Crystal & System & Theory & Remark & log10(k_−1/s⁻¹) for the reverse step at 250 °C & log10 of the reaction probability at 250 °C \\
\hline
H-terminated Si(100)-(2×1), one H per surface dimer atom & reaction Si-H* + MoOF4 → Si-F* + MoHOF3, 1.18 nm² supercell, gas pressure 10 Pa & transition-state theory on optB88-vdW//r²SCAN+rVV10 & r2SCAN+rVV10 missed its lab check on sticking probabilities & 6.9 & -7.1 \\
bare Mo(110) surface & reaction Mo(PhEt)2 → C16H19Mo* + H* (by C-H scission; Mo(PhEt)2 = bis(ethylbenzene)molybdenum) at a full inhibitor layer of acetic acid (bound by AcOH → C2H3O* + O* + ½ H2; 3.9 per nm²), 1.54 nm² supercell, gas pressure 10 Pa & transition-state theory on rev-vdW-DF2//r²SCAN+rVV10 & not checked against measurements; with estimated vibrations & 7.0 & -20.5 \\